Computed values

According to r²SCAN, monoclinic LaAg5Te4 (C2/m) has a V/N of 29 A^3/atom.

According to WC, Ni2V2O7 (C2/c) (remark: not the ground state; doubtful: it includes the strain energy of another functional's geometry) has a formation energy from the elements of -1.8 eV per atom.